DFT results

Calculations on the reaction Ge2H6(g) → GeH3* + GeH3* (dissociative adsorption) at the two atoms of the upper terrace's last dimer (bare Si and bare Si) on 2×1-reconstructed Si(001) with rebonded SB steps, otherwise H-terminated (4.73 nm² simulation cell) with HSE06-D3(BJ)//r2SCAN+rVV10 (remark: not checked against measurements) yield an E_ads of the unreacted molecule (negative = bound) of -0.54 eV and a ΔE_rxn from the separated reactants to the product, at the most favourable site found of -2.72 eV.